First-principles data

formula; case; functional; remark; energy of mixing from 0.937 NaCl-type BaO + 0.063 NaCl-type MgO [meV per formula unit]
cell of 16 BaO formula units in the NaCl structure with 1 Mg substituting for Ba; at zero stress; r2SCAN+rVV10; not checked against measurements; 107.3